DFT results

According to DFT (r2SCAN), Re on Al's site in NbAl3 [I4/mmm] (the lowest of the inequivalent sites) (remark: not checked against measurements) has a Re impurity formation energy, referenced to bulk Re and bulk Al of 2.17 eV.
According to optB86b-vdW on r2SCAN geometries, Sc on Al's site in Ru2Al3 [I4/mmm] (the lowest of the inequivalent sites, rich limits set by the pure elements or spontaneous vacancies, ignoring other compounds) (remark: not checked against measurements) has a Sc impurity formation energy in the Ru-rich limit, referenced to bulk Sc of -1.18 eV and a Sc impurity formation energy in the Al-rich limit, referenced to bulk Sc of -0.07 eV.
At the PBEsol on r2SCAN geometries level, Ag on Nb's site in NbB2 [P6/mmm] (remark: not checked against measurements) shows an Ag impurity formation energy, referenced to bulk Ag and bulk Nb of 4.45 eV.
According to PBEsol on r2SCAN geometries, an Co atom inserted into amorphous Sc2O3 (charge state q = 0, lowest-energy site per supercell, averaged over supercells) (remark: not checked against measurements; a learned potential made the glass) has an incorporation energy with respect to bulk Co of 2.19 eV and a solution energy relative to a free Co atom of -3.63 eV.
According to RPBE on rescaled r2SCAN geometries, He at a vacancy trap on the Si sublattice of Si2Ti [Cmcm] (He at V_Si, lowest-energy of the inequivalent Si sites, CN = 6 Ti + 6 Si, E_f of V_Si included, μ_He from He gas, μ_Si from pure Si) (remark: not checked against measurements) has a solution energy without ZPE correction of 2.47 eV and a solution energy including r2SCAN zero-point energy of 2.55 eV.
At the DD-PBE0 on r2SCAN geometries level, densified glassy SiO2 with a single Ir interstitial (net charge +2, Fermi energy at midgap, cell average over ground-state sites) (remark: not checked against measurements; the glass is a bond-switching model) shows a solution energy relative to a free Ir atom of -0.33 eV.
At the PBEsol on r2SCAN geometries level, an Ir atom inserted into amorphous TiSi2O6 (charge state q = 0, lowest-energy site per supercell, averaged over supercells) (remark: not checked against measurements; a learned potential made the glass; the glass settled further in some cells) shows an incorporation energy with respect to bulk Ir of 3.71 eV and a solution energy relative to a free Ir atom of -4.67 eV.
At the PBEsol on rescaled r2SCAN geometries level, an interstitial carbon atom in NiSi [Pnma] (energetically preferred site, relative to C in diamond) (remark: not checked against measurements) shows a solution energy without ZPE correction of 3.15 eV.
According to PBEsol on r2SCAN geometries, a nickel-on-carbon substitution in CNTi2 [I4_1/amd] (alloy with an ordered atomic arrangement) (remark: not checked against measurements) has a solution energy of Ni relative to bulk Ni and diamond of 3.31 eV.
According to PBEsol on r2SCAN geometries, Zr on Si's site in WSi2 [I4/mmm] (rich limits set by the pure elements or spontaneous vacancies, ignoring other compounds) (remark: not checked against measurements; may not be converged with the cell's size) has a Zr impurity formation energy in the W-rich limit, referenced to bulk Zr of 1.81 eV and a Zr impurity formation energy in the Si-rich limit, referenced to bulk Zr of 2.48 eV.
At the DD-PBE0 on r2SCAN geometries level, an extra Ni atom in amorphous Y2Si2O7 (charge +1, Fermi level at mid-gap, mean over cells' lowest sites) (remark: not checked against measurements; a learned potential made the glass) shows a solution energy relative to a free Ni atom of -2.82 eV.
According to RPBE on r2SCAN geometries, interstitial Ga in Ta4N3 [I4/mmm] (vacancy-ordered rock-salt structure) (remark: not checked against measurements) has a heat of solution of Ga from bulk gallium of 4.55 eV.
According to r2SCAN+rVV10 on r2SCAN geometries, an Ni atom inserted into amorphous ZrSiO4 (net charge +2, Fermi energy at midgap, cell average over ground-state sites) (remark: not checked against measurements; a learned potential made the glass) has an incorporation energy with respect to bulk Ni of 0.22 eV and a solution energy relative to a free Ni atom of -4.63 eV.
At the PBEsol on r2SCAN geometries level, a gallium-on-nickel substitution in Ni2Si [Pnma] (most stable of the symmetry-inequivalent sites) (remark: not checked against measurements) shows a Ga impurity formation energy, referenced to bulk Ga and bulk Ni of 1.57 eV.
At the RPBE on rescaled r2SCAN geometries level, an interstitial argon atom in IrO2 [P4_2/mnm] (lowest-energy site, Ar coordinated by 6 O and 6 Ir, relative to Ar gas) (remark: not checked against measurements) shows a solution energy without ZPE correction of 9.37 eV and a solution energy including r2SCAN zero-point energy of 9.44 eV.
At the PBEsol on r2SCAN geometries level, an interstitial rhodium atom in NZr [Fm-3m] (remark: not checked against measurements; it pushes an atom of N off its site) shows a heat of solution of Rh from bulk rhodium of 8.11 eV.